Computed values

formula & space group & system & method & remark & result \\
\hline
monoclinic BaAgCrTe₃ & P2₁/m, #11 & - & r2SCANh & - & highest spin moment of any atom 3.485 μ_B \\
tetragonal Rh₂CoSb & - & - & PET-OMat-S (machine-learned potential) & - & V/N 14.7 Å^3/atom \\
(001) MnP-type RhSb surface & - & 6.3-Å-thick slab & DFT (r2SCAN) & - & nearest-neighbor distance averaged over all atoms 2.608 angstrom; slab thickness d between the centres of the outermost atoms 5.249 angstrom; shortest nearest-neighbor distance 2.578 angstrom \\
orthorhombic Ta₂TiW₃Mo₁₀ & Pmmm, #47 & - & hybrid DFT (HSE06) & doubtful: it includes the strain energy of another functional's geometry & enthalpy of mixing ΔH_mix from the P42/mmc end members TaW₂Mo₅ and TaTi₂Mo₅ -33.51 meV/atom \\
(010) orthorhombic Ba₂HfOS₃ surface & Immm, #71 & 10.0-Å-thick slab & DFT-PBEsol & - & surface formation energy 0.64 J/m2 \\
(101) tetragonal Au₂ZnAt₄ surface & I4̄2m, #121 & 5.7-Å-thick slab & DFT (r2SCAN) & - & valence band maximum below the vacuum level 5.35 eV \\
rhombohedral Sc₄RuCu₂Zn & R3̄m, #166 & neutral missing Sc atom (v_Sc) (next to 4 Cu, 3 Ru, 6 Sc and 1 Zn), 32-atom supercell & DFT (r2SCAN) & - & density of states within about 0.4 eV of the Fermi energy 0.628 states/eV per atom \\
trigonal Mg₃ZrCu₈ & P3m1, #156 & Zn atom occupying a Cu lattice site (Zn_Cu) (site 1 of 4), 1 out of 24 & DFT-PBEsol & - & density of states within about 0.4 eV of the Fermi energy 0.420 states/eV per atom \\